First-principles data

At the rev-vdW-DF2 level, CCO adsorbed on Ru(0001) precovered with 13.8 O per nm² (1.02 nm² cell) shows a smallest bond length between C of the adsorbate and Ru of the surface of 2.01 Å, a C–C bond length in the adsorbate of 1.34 Å and an intra-adsorbate C–O bond length of 1.15 Å.